| formula | space group | system | functional | remark | energy of formation [eV] |
|---|---|---|---|---|---|
| Na4KI5 | #71 | neutral I monovacancy (V(I)) (site 2 of 3), pure-element reservoirs, 30-atom supercell | rSCAN | doubtful: it includes the strain energy of another functional's geometry | 3.98 |
| AlSc4YN6 | #25 | neutral N monovacancy (V(N)) (site 2 of 6), pure-element reservoirs, 48-atom supercell | PBEsol | - | 2.55 |
| Ni3ScB2 | #74 | neutral Ni monovacancy (V(Ni)) (4-fold site), pure-element reservoirs, 36-atom supercell | HSE06 | doubtful: it includes the strain energy of another functional's geometry | 2.49 |
| WV | #227 | neutral vanadium-on-W antisite defect, supercell of 32 atoms, under vanadium-rich conditions | HSE06 | doubtful: it includes the strain energy of another functional's geometry | 0.12 |